DFT results

crystal	space group	case	theory	vibrational energy ħω of Cl in the fixed host (lowest of three modes) [meV]	vibrational energy ħω of Cl in the fixed host (middle of three modes) [meV]	vibrational energy ħω of Cl in the fixed host (highest of three modes) [meV]
cubic CHf	Fm3̄m	interstitial Cl, energetically most favorable site, Cl dislodges C and takes its place, 6 Hf and 2 C around Cl, host C moved off regular sites	r2SCAN	40	41	43